First-principles data

| Compound | Symmetry | Theory | Result |
|---|---|---|---|
| C2H6MnO6P2 | P-1 | r2SCAN+rVV10 | saturation magnetisation μ_0M_s 0.36 T |
| Nb2MoTe2Se4 | R3m | r2SCAN+rVV10 | saturation magnetisation μ_0M_s 0.093 T; degree of spin polarisation at the Fermi energy -54 % |